Simulation summary

C12H12BIN2O3 (space group P-1) / HSE06 / computed electronic band gap 3.55 eV
Pt12VY3 (space group P4/mmm) / r²SCAN / Y 4d orbital occupancy per atom 2.2 / Y 4d-band center vs. EF (occupied states) -3.43 eV / V 3d orbital occupancy per atom 3.7 / V 3d-band center vs. EF (occupied states) -2.28 eV / Pt 5d orbital occupancy per atom 9.0 / Pt 5d-band center vs. EF (occupied states) -3.23 eV
CuLi3O12V4 (space group C2) / r²SCAN / average volume per atom 12.9 Å³ per atom
Te2Br (space group Cm) / r2SCAN+rVV10 shifted to the HSE06 gap / zero-frequency electronic refractive index 3.81 / clamped-ion dielectric permittivity ε(∞) 14.5 / refractive index n (λ = 589 nm) 4.47 / static electronic birefringence 1.303 / birefringence value (Δn) at λ = 589 nm 1.673 / direct absorption onset at α = 1 μm⁻¹ 1.13 eV
Bi3Pt3Sr (space group P63/m) / r2SCAN+rVV10 / CIELAB lightness 76 / CIELAB a* -1 / b* (CIELAB color) 9 / colour coordinate C* (CIELAB) 9
Mg2MnO6V (space group P1) / r2SCAN+U / computed logarithmic volume derivative of the minimum direct bandgap 5.65 eV / fractional change in magnetic moment per fractional change in volume 0.00 / bulk modulus under hydrostatic loading 149 GPa
CrO24P6Sn2V3 (space group P1) / r2SCAN+U / shear modulus μ 45.8 GPa / E 107 GPa / ν 0.17 / mass density 3.68 g/cm3 / bulk modulus under hydrostatic loading 52.8 GPa / AU 0.49
Cr2MoV (space group F-43m) / r²SCAN / 450 nm reflectance 60 % / 550 nm reflectance 61 % / 633 nm reflectance 59 % / 650 nm reflectance 58 %
Ba2Cu3F14Mg (space group P-1) / r²SCAN / average volume per atom 12.6 Å³ per atom
Al7Pd4Y3 (space group C2/m) / r²SCAN / 450 nm reflectance 53 % / 550 nm reflectance 60 % / 633 nm reflectance 63 % / 650 nm reflectance 64 %
Fe8La3Mg (space group R3m) / r²SCAN / magnetisation μ0M 0.98 T / spin polarisation P(EF) -57 %
GaGe4La4Ni2 (space group C2/m) / r²SCAN / average volume per atom 22.2 Å³ per atom